Compound & System & Functional & Shortest Ni-Mo distance from the solute [Å] & Bader charge of the Ni solute [e] & Voronoi volume of the Ni solute [Å³] \\
\hline
Ni at the Σ3 (110) twist grain boundary in bcc Mo & most stable site, one solute atom per 0.84 nm² & r²SCAN & 2.65 & -0.51 & 15.4 \\